a-InGaZnO (In:Ga:Zn = 1:4:1), Ga atom (bonded to 4 O; 3.02 Å from the defect) at interstitial H (charge -1; as a hydroxyl; nearest metals Ga at 2.3 Å, Zn at 2.6 Å, Ga at 2.6 Å, In at 2.8 Å and Zn at 2.9 Å) | DFT-r2SCAN (remark: such values missed their lab check; a learned potential made the glass; metals trap two of the electrons, and in HSE06 such forms are almost never as stable as charge +1; includes a lasting rearrangement of the glass) | quadrupole coupling C_Q of ⁷¹Ga -14.7 MHz | field-gradient asymmetry η 0.54
In-Ga-O in the amorphous phase (In:Ga at. ratio 1:5), Ga atom (neighbours O at 1.76, 1.83 and 1.92 Å; H at 1.67 Å; nearest metal Ga at 3.07 Å; 1.67 Å from the defect) at an O vacancy holding one H (charge +1; as H on metal; the missing O was bonded to 1 In and 2 Ga; nearest metals Ga at 1.6 Å, Ga at 2.0 Å, In at 2.5 Å, Ga at 3.3 Å and Ga at 3.6 Å) | DFT-r2SCAN (remark: such values missed their lab check; a learned potential made the glass) | quadrupole coupling C_Q of ⁷¹Ga -20.4 MHz | field-gradient asymmetry η 0.49
amorphous Ga₂O₃, Ga atom (neighbours O at 1.90, 1.90, 1.93, 2.01 and 2.03 Å; nearest metal Ga at 2.86 Å; 3.57 Å from the defect) at an O vacancy (charge +2; the missing O was bonded to 3 Ga; nearest metals Ga at 1.4 Å, Ga at 2.0 Å, Ga at 2.3 Å, Ga at 2.7 Å and Ga at 3.3 Å) | LAK on r2SCAN geometries (remark: such values missed their lab check; a learned potential made the glass) | quadrupole coupling C_Q of ⁷¹Ga -18.0 MHz | field-gradient asymmetry η 0.87
Ga-Zn-O in the amorphous phase (Ga:Zn at. ratio 5:1), Ga atom (bonded to 4 O; 3.79 Å from the defect) at interstitial H (charge -1; as H on metal; nearest metals Ga at 1.6 Å, Ga at 2.7 Å, Ga at 3.2 Å, Ga at 3.2 Å and Zn at 3.4 Å) | DFT-r2SCAN (remark: such values missed their lab check; a learned potential made the glass; usually not the lowest form at this charge; includes a lasting rearrangement of the glass) | quadrupole coupling C_Q of ⁷¹Ga -23.1 MHz | field-gradient asymmetry η 0.73
In-Ga-O in the amorphous phase (In:Ga at. ratio 1:1), Ga atom (neighbours O at 1.86, 1.89, 1.97 and 2.16 Å; H at 1.65 Å; nearest metal In at 2.90 Å; 1.65 Å from the defect) at an O vacancy holding two H (charge 0; as two H on metals; the missing O was bonded to 2 In and 2 Ga; nearest metals Ga at 2.2 Å, Ga at 2.2 Å, In at 2.3 Å, In at 2.8 Å and In at 3.4 Å) | DFT-r2SCAN (remark: such values missed their lab check; a learned potential made the glass) | quadrupole coupling C_Q of ⁷¹Ga -23.1 MHz | field-gradient asymmetry η 0.72
Ga-Zn-O in the amorphous phase (Ga:Zn at. ratio 2:1), Ga atom (bonded to 4 O; 3.03 Å from the defect) at interstitial H (charge -1; as a hydroxyl; nearest metals Ga at 2.4 Å, Zn at 2.4 Å, Zn at 2.5 Å, Ga at 3.0 Å and Ga at 3.4 Å) | HSE06 on r2SCAN geometries (remark: such values missed their lab check; a learned potential made the glass; metals trap two of the electrons; includes a lasting rearrangement of the glass) | quadrupole coupling C_Q of ⁷¹Ga -10.6 MHz
amorphous In-Ga-Zn oxide (In:Ga:Zn = 2:3:1), Ga atom (bonded to 4 O; 2.40 Å from the defect) at interstitial H (charge -1; as H on metal; nearest metals Ga at 1.5 Å, Ga at 2.4 Å, Ga at 2.8 Å, Ga at 3.1 Å and Ga at 3.3 Å) | DFT-r2SCAN (remark: such values missed their lab check; a learned potential made the glass; usually not the lowest form at this charge; includes a lasting rearrangement of the glass) | quadrupole coupling C_Q of ⁷¹Ga 19.1 MHz | field-gradient asymmetry η 0.87
amorphous Ga-Zn oxide (Ga:Zn = 1:5), Ga atom (bonded to 4 O; to 5 O without the defect; 2.38 Å from the defect) at an O vacancy (charge +2; the missing O was bonded to 1 Ga and 2 Zn; nearest metals Ga at 2.4 Å, Zn at 2.7 Å, Zn at 2.7 Å, Zn at 2.7 Å and Zn at 2.8 Å) | LAK on r2SCAN geometries (remark: such values missed their lab check; a learned potential made the glass) | quadrupole coupling C_Q of ⁷¹Ga 19.6 MHz
amorphous Ga-Zn oxide (Ga:Zn = 1:1), Ga atom (bonded to 4 O at 1.80 to 1.88 Å) (the lower in coupling of 2 such), defect-free, quenched sample 6 | DFT-r2SCAN (remark: such values missed their lab check; a learned potential made the glass) | quadrupole coupling C_Q of ⁷¹Ga -14.6 MHz | field-gradient asymmetry η 0.81
In-Ga-O in the amorphous phase (In:Ga at. ratio 1:2), Ga atom (bonded to 4 O; 1.53 Å from the defect) at an O vacancy (charge 0; the missing O was bonded to 3 Ga; nearest metals Ga at 1.5 Å, Ga at 1.6 Å, Ga at 2.6 Å, In at 3.1 Å and Ga at 3.4 Å) | HSE06 on r2SCAN geometries (remark: such values missed their lab check; a learned potential made the glass) | quadrupole coupling C_Q of ⁷¹Ga -9.9 MHz
Ga-Zn-O in the amorphous phase (Ga:Zn at. ratio 1:2), Ga atom (bonded to 4 O; 2.66 Å from the defect) at interstitial H (charge -1; as a hydroxyl; nearest metals Ga at 2.3 Å, Zn at 2.4 Å, Ga at 2.6 Å, Ga at 2.7 Å and Zn at 2.8 Å) | DFT-r2SCAN (remark: such values missed their lab check; a learned potential made the glass; it may ionize in a larger cell; metals trap two of the electrons, and in HSE06 such forms are almost never as stable as charge +1) | quadrupole coupling C_Q of ⁷¹Ga -20.1 MHz | field-gradient asymmetry η 0.59